DFT results

1. amorphous 1:3:2 indium-gallium-zinc oxide, Zn atom (bonded to 4 O; 3.77 Å from the defect) (the lower in coupling of 2 such) at an O vacancy holding two H (charge 0; as two H on metals; the missing O was bonded to 2 Ga and 1 Zn; nearest metals Ga at 1.7 Å, Zn at 2.0 Å, Ga at 2.0 Å, Ga at 3.1 Å and In at 3.4 Å): r2SCAN (remark: such values missed their lab check; a learned potential made the glass; the sign means little, as η is near 1) ⁶⁷Zn quadrupolar coupling constant C_Q 17.1 MHz, electric-field-gradient (EFG) asymmetry η 0.91
2. pristine TiN(100), reaction RuO4 → RuO3* + O* at a full inhibitor layer of 1,2,4-triazole (bound by triazole → C2H2N3* + ½ H2; 5.6 per nm²), less one molecule per cell,, 1.78 nm² cell: rev-vdW-DF2//r2SCAN+rVV10 (remark: not checked against measurements) ΔE, separated reactants → adsorbed products -3.87 eV
3. a-Al$_{2}$O$_{3}$ with an OH site density of 7.2 sites/nm², reaction MoCl5 → MoCl4* + Cl* at a full inhibitor layer of ethanol (bound by EtOH + OH* → C2H5O* + H2O; 5.4 per nm²), less one molecule per cell,, 1.11 nm² cell, gas at 10 Pa: transition-state theory on optB88-vdW//r2SCAN+rVV10 (remark: not checked against measurements; a surface atom is drawn up, over an unknown barrier; from a constrained structure, not a true saddle; one patch of a glass that a learned potential made; the product can fall back, so it assumes a further step that takes 1 s; the slab has a lower form; the true top may be higher; with estimated vibrations) lg(r$_{net}$ / s⁻¹) per site, competing pathways excluded, T = 250 °C -13.3, lg(r$_{net}$ / s⁻¹) per site, competing pathways excluded, T = 400 °C -13.2, lg(r$_{net}$ / s⁻¹) per site, competing pathways excluded, T = 550 °C -13.3
4. P at the Rh(111)/TiN(111) coincidence interface with N-terminated TiN, one solute atom per 1.00 nm², matched at 16:13 surface cells, rotated by 13.9°, TiN strained by -0.4% and -0.4%: r2SCAN (remark: not checked against measurements; an idealized interface, with no sites tried inside the TiN) E$_{seg}$ at the most favorable segregation site, relative to a substitutional site in bulk Rh (negative if bound) -1.02 eV
5. CH$_{3}$N on the (0001) surface of ruthenium: RPBE//rev-vdW-DF2 (remark: the same calculation in rev-vdW-DF2 missed its lab check) E$_{f}$ [CH$_{4}$(g)/NH$_{3}$(g)/H$_{2}$(g) reference] 0.70 eV
6. interstitial H in amorphous In-Zn-O with an In/Zn atomic ratio of 1/2, charge +1, as a hydroxyl whose O is bonded to Zn at 2.04 Å, Zn at 2.10 Å, Zn at 2.26 Å, with the next O 2.21 Å from H: r2SCAN (remark: a learned potential made the glass; this method's wavenumbers just missed their lab check) harmonic O-H stretching frequency 3622 cm^-1, oxygen–hydrogen bond length 0.973 angstrom, Bader net charge on hydrogen 0.58 e
7. amorphous InGaZnO$_{4}$ (a-InGaZnO$_{4}$), O atom (bonded to 2 Ga and 1 Zn; 3.57 Å from the defect) at interstitial H (charge -1; as a hydroxyl; nearest metals Ga at 2.4 Å, Ga at 2.6 Å, Zn at 2.9 Å, In at 2.9 Å and Zn at 3.0 Å): r2SCAN (remark: such values missed their lab check; a learned potential made the glass; it may ionize in a larger cell; metals trap two of the electrons, and in HSE06 such forms are almost never as stable as charge +1; includes a lasting rearrangement of the glass) ¹⁷O quadrupole coupling constant (C_Q) 5.62 MHz, electric-field-gradient (EFG) asymmetry η 0.55
8. 4H-silicon carbide, Ta substituting for Si, 4H polytype, quasi-cubic (k) Si site, charge +1, no free-carrier scattering, 1e20 defects/cm³, 300 K, relaxation-time approximation: HSE06 (partly with r2SCAN force constants) + T-matrix and Boltzmann transport (remark: the same calculation in r2SCAN missed its lab check on dopants that give free carriers; the defect's scattering is probably a little low; from a small supercell, whose images affect the defect strongly) frequency at which the cumulative κ$_{L}$ reaches 50% of its total 5.6 THz, cutoff phonon mean free path for 50% accumulation of κ$_{lat}$ 110 nm
9. the aqueous oxidation of the Si-Si bond of Si(OSiH3)(SiH3)(OH)-SiH3 (a cluster model of silicon with oxygen) by H2O2, 3 further explicit waters, etchant at 1 mol/L, multistep oxidation: PBE0-D3(BJ)/SMD//B3LYP-D4 (remark: this method missed its lab check) Gibbs free energy of the reactant complex relative to the separated reactants at 25 °C 18.8 kJ/mol, free energy of activation from the separated reactants to the first transition state at 25 °C (Si–O bond formation with 3 hydrogen transfers) 72.3 kJ/mol, Gibbs free energy change for forming the intermediate adduct from the separated reactants at 25 °C 68.9 kJ/mol, Gibbs free energy change from the free reactants to the second transition state (Si–O bond forms as the Si–Si and O–O bonds break, with 3 hydrogen transfers) at 25 °C 83.7 kJ/mol, Gibbs free energy of the product complex relative to the separated reactants at 25 °C -506.2 kJ/mol
10. isolated Co adatom on Co(0001) carrying one N atom per four surface atoms: RPBE (remark: the same calculation in r2SCAN+rVV10 missed its lab check on metal adatoms; the added element's arrangement is assumed) atomic adsorption energy with respect to the isolated atom (negative means binding) -3.266 eV
11. a-TiO$_{2}$ with an OH site density of 4.1 sites/nm², tris(acetylacetonato)ruthenium adsorbed, 1.46 nm² cell: transition-state theory on r2SCAN+rVV10 (remark: not checked against measurements; a lower, reacted state exists; one patch of a glass that a learned potential made) k$_{B}$ T² d ln k$_{des}$/dT for molecular desorption at 250 °C 1.41 eV, log10 of the pre-exponential for desorption of the adsorbed molecule without reaction, in s⁻¹, at 250 °C 20.5, log10 of the rate constant for non-dissociative desorption in s⁻¹ at 150 °C 3.7, log10 of the rate constant for non-dissociative desorption in s⁻¹ at 250 °C 6.9, log10 of the rate constant for non-dissociative desorption in s⁻¹ at 350 °C 9.1, log10 of the rate constant for non-dissociative desorption in s⁻¹ at 450 °C 10.6
12. an isolated pair of neutral Mo and Xe atoms, lowest electronic state found, head-on collision, by centre-of-mass energy: scalar-relativistic CCSD(T) (remark: not checked against measurements) turning-point distance for a collision energy of 1 eV 2.530 angstrom, turning-point distance for a collision energy of 10 eV 1.875 angstrom, turning-point distance for a collision energy of 30 eV 1.583 angstrom, turning-point distance for a collision energy of 100 eV 1.267 angstrom, turning-point distance for a collision energy of 300 eV 0.983 angstrom, turning-point distance for a collision energy of 1000 eV 0.714 angstrom
13. bare CoSi2(111), ending in a Si-Co-Si trilayer, intact adsorbed HNEt2, coverage 0.91 per nm²: r2SCAN on r2SCAN+rVV10 geometries work function with the adsorbate present 3.87 eV
14. BaCu$_{8}$P$_{4}$ (I4/m, tetragonal), r2SCAN structure: PBEsol ⟨v$_{F}$⟩ 4.85 ×10⁵ m/s
15. zinc dibromide (ZnBr$_{2}$) (I4$_{1}$/acd, tetragonal): rev-vdW-DF2 (remark: not checked against measurements) harmonic-phonon reaction enthalpy for formation from solid Zn and Br$_{2}$ gas (298 K, 1 bar) -1.075 eV/atom
16. HfSiO4 (I41/amd), N on O's site, charge +3, spin 1, about C1 symmetry, nucleus: O with 1 Si at 1.63 Å and 2 Hf at 2.15 to 2.22 Å, 2.92 Å from the atom with the most spin: r2SCAN on HSE06 geometries (remark: this charge is never the stable one; a lower, rearranged state exists) ¹⁷O NQCC -2.34 MHz, site spin magnetisation (Voronoi-cell integration) 0.017 electrons
17. ligand dissociation Zn(C$_{2}$H$_{5}$)(acac)* → acac* + Zn(C$_{2}$H$_{5}$)* on the (111) facet of Rh, acac: acetylacetonate: harmonic transition-state theory on optB88-vdW//rev-vdW-DF2 (remark: the same calculation in rev-vdW-DF2 missed its lab check on barriers) base-10 logarithm of the forward reaction rate constant in s⁻¹ at 200 °C 11.1, base-10 logarithm of the forward reaction rate constant in s⁻¹ at 300 °C 11.5, base-10 logarithm of the forward reaction rate constant in s⁻¹ at 400 °C 11.7, log10 of the reverse rate constant in s⁻¹ at 300 °C, per site at unit coverages 11.2, log10 of the reactive sticking probability at 300 °C 0.0
18. amorphous 1:3:6 indium-gallium-zinc oxide, In atom (with a share of the trapped electrons; neighbours O at 2.07, 2.14 and 2.23 Å; nearest metal Zn at 2.59 Å; 2.91 Å from the defect) at interstitial H (charge -1; as a hydroxyl; nearest metals Zn at 2.4 Å, Zn at 2.7 Å, In at 2.7 Å, In at 2.7 Å and In at 2.8 Å): LAK ΔSCF on r2SCAN geometries (remark: not checked against measurements; a learned potential made the glass; metals trap two of the electrons, and in HSE06 such forms are almost never as stable as charge +1; includes a lasting rearrangement of the glass; without the cell's charged background, about 0.2 eV higher per unit of positive charge) In 3d core-level shift (CLS) from the mean In binding energy in the pristine film -0.06 eV
19. gaseous MoCp(OMe)⁺, quartet, cation of: (cyclopentadienyl)(methoxo)molybdenum: PBE0-D3(BJ)//ωB97X-D3(BJ) (remark: the doublet is spin-contaminated, so the true gap may differ much) doublet-state electronic energy with respect to the quartet state 0.50 eV
20. gaseous Rh(CO), name: carbonylrhodium: binary-encounter-Bethe (BEB) theory on Hartree-Fock orbitals with an ωB97M-V threshold (remark: not checked against measurements; Hartree-Fock's electronic state may differ from DFT's) total cross section for ionization by electron impact at 8 eV 0.00977 Å², total cross section for ionization by electron impact at 10 eV 0.265 Å², total cross section for ionization by electron impact at 12 eV 0.859 Å², total cross section for ionization by electron impact at 15 eV 1.92 Å², total cross section for ionization by electron impact at 20 eV 3.55 Å², total cross section for ionization by electron impact at 30 eV 5.99 Å²
21. Se-site Te in free-standing 1T-PtSe$_{2}$ single layer: rev-vdW-DF2 (remark: not checked against measurements) neutral formation energy referenced to solid Te and solid Se 0.16 eV
22. an isolated pair of neutral S and Au atoms, lowest electronic state found, classical scattering by the repulsive part of the potential, by centre-of-mass energy: scalar-relativistic CCSD(T) (remark: not checked against measurements) momentum-transfer cross section at 100 eV 4.08 Å², momentum-transfer cross section at 300 eV 2.60 Å², momentum-transfer cross section at 1000 eV 1.42 Å²
23. reaction Ni(iPr-dad)2* → Ni(iPr-dad)* + iPr-dad* on Al/Ni-terminated NiAl(110), iPr-dad: 1,4-diisopropyl-1,4-diazabutadiene: harmonic transition-state theory on RPBE//rev-vdW-DF2 (remark: DFT didn't follow the whole path; the reactant is unbound in this method, so this means little) base-10 logarithm of the forward reaction rate constant in s⁻¹ at 200 °C -0.6, base-10 logarithm of the forward reaction rate constant in s⁻¹ at 300 °C 1.6, base-10 logarithm of the forward reaction rate constant in s⁻¹ at 400 °C 3.2
24. Si (Fd-3m), Sb on Si's site at the Lomer edge dislocation, Burgers vector 1/2⟨110⟩, line along ⟨110⟩, glide plane (001), core structure: 5/7 ring, one defect per 15.4 Å of line: r2SCAN (remark: this method missed its lab check; the crystal between the cell's cores is strongly sheared) E$_{b}$ to the dislocation (E$_{b}$ > 0 attractive), E$_{F}$ − E$_{VBM}$ = 0.21 eV 0.60 eV, E$_{b}$ to the dislocation (E$_{b}$ > 0 attractive), E$_{F}$ − E$_{VBM}$ = 0.54 eV 0.67 eV
25. aqueous-phase scission of the Si-C linkage by HF$_{2}$⁻ in the Si(OH)$_{2}$F-CH$_{3}$ cluster representing an organosilicate low-κ dielectric, 3 further explicit waters, etchant at 1 mol/L, direct path with no adduct: r2SCAN-D4/SMD//B3LYP-D4 (remark: this method missed its lab check; the change with temperature is unreliable) log10 of the Eyring rate constant per bond (s⁻¹) at 80 °C and 1 M etchant -7.4
26. Er-doped wurtzite AlN with Er on 16.7% of cation sites, stress-free, one quasi-random Al40Er8N48 cell, single domain: r2SCAN+rVV10 e33^clamped-ion -0.49 C/m2, e33, ionic part 2.29 C/m2, frozen-ion elastic constant C33 413 GPa
27. adsorbate-free W(110), Ga atom (in CH3Ga; bonded to C, and to 4 W of the surface) of reacted GaMe3 (split into CH3Ga (on W) and 2 × CH3 (on W)), coverage 0.88 per nm²: r2SCAN on r2SCAN+rVV10 geometries (remark: other products may be lower) Bader charge on Ga in the ground state 0.26 e, final-state Bader charge of Ga, including the core-hole charge 0.02 e, core-hole-induced increase in the adsorbate's Bader electron count (overestimates CT) 1.21
28. reaction PH(SiH$_{3}$)(g) + e⁻ → PH(g) + SiH$_{3}$⁻(g): B2GP-PLYP-D3(BJ)//ωB97X-D3(BJ) (remark: not checked against measurements) 0 K thermochemical threshold energy 1.53 eV
29. Sm-doped polar orthorhombic ZrO$_{2}$ (Pca2₁) with Sm on 6.25% of cation sites and charge-compensating vacancies on 1.56% of O sites, stress-free, one quasi-random Zr30Sm2O63 cell, single domain, axis 1 the long one and 3 along the polarization as counted from fluorite: LDA (remark: not checked against measurements) piezoelectric modulus d$_{33}$ -4.1 pm/V, piezoelectric modulus d$_{31}$ 0.5 pm/V, piezoelectric modulus d$_{32}$ -3.4 pm/V, piezoelectric modulus d$_{15}$ -1.4 pm/V, piezoelectric modulus d$_{24}$ 9.6 pm/V, effective d33,f of a film clamped by its substrate, along c -5.09 pm/V
30. P at the coincidence interface of Ru(0001) with N-terminated TiN(111), one solute atom per 1.01 nm², matched at 16:13 surface cells, rotated by 13.9°, TiN strained by 0.3% and 0.3%: r2SCAN (remark: not checked against measurements; an idealized interface, with no sites tried inside the TiN) E$_{seg}$ at the most favorable segregation site, relative to a substitutional site in bulk Ru (negative if bound) -0.78 eV
31. a-InGaO (In:Ga = 1:1), Ga atom (with a share of the trapped electrons; neighbours O at 1.86, 1.88, 1.98 and 2.05 Å; nearest metal In at 2.70 Å; 3.07 Å from the defect) at an O vacancy holding one H (charge -1; as H on metal; the missing O was bonded to 4 In; nearest metals In at 2.1 Å, In at 2.3 Å, In at 2.3 Å, In at 2.6 Å and Ga at 3.1 Å): r2SCAN (remark: not checked against measurements; a learned potential made the glass; it may ionize in a larger cell; metals trap two of the electrons, and in HSE06 such forms are almost never as stable as charge +1; without the cell's charged background, about 0.2 eV higher per unit of positive charge; with the core hole its sign may differ) Ga 1s binding energy shift in the initial-state approximation, relative to the Ga mean in the pristine film 0.07 eV, Ga 1s binding energy shift in the initial-state approximation, relative to the same atom without the defect -0.15 eV
32. aqueous cleavage of the Ge-N bond of Ge(OH)3-NHGeH3 (a cluster model of germanium oxynitride) by F⁻, 3 further explicit waters, etchant at 1 mol/L, associative path: ωB97M-V/SMD//B3LYP-D4 (remark: this method missed its lab check) Gibbs free energy of the reactant complex relative to the separated reactants at 25 °C 23.4 kJ/mol, Gibbs free energy of the first transition state (Ge-F bond formation) relative to the separated reactants at 25 °C 31.1 kJ/mol, free energy of intermediate 1 (adduct) at 25 °C with respect to the separated reactants 15.6 kJ/mol, relative free energy of the second transition structure (H transfer) at 25 °C, with the sum of the isolated reactants set to zero 48.6 kJ/mol, ΔG(separated reactants → adduct Int2) at 25 °C 43.6 kJ/mol, ΔG(separated reactants → adduct IM3) at 25 °C 31.4 kJ/mol